Crystal	Symmetry	System	Method	Average volume per atom [Å^3/atom]
La4SiO8	C2/m	-	SevenNet-0 (machine-learned potential)	17
PdHBr6	C2/m	-	vdW-DF	29
La2Fe2CoPtB4	C222, No. 21	uniaxial [001] strain of +1.5%	hybrid DFT (HSE06)	14
Pd5Cu4	I4/mmm, No. 139	-	DFT-PBEsol	13